Formula & Space group & Theory & Result \\
\hline
MnCo2GaN & P4/mmm & DFT-r2SCAN & (ρλ)_max (worst transport axis) 19.2 ×10⁻¹⁶ Ω m²; current spin polarization -10 % \\
Rh$_2$TaHf$_3$ & P4/mmm & DFT-r2SCAN & average QTAIM charge of Hf 1.31 e; average QTAIM charge of Ta -0.74 e; average QTAIM charge of Rh -1.59 e \\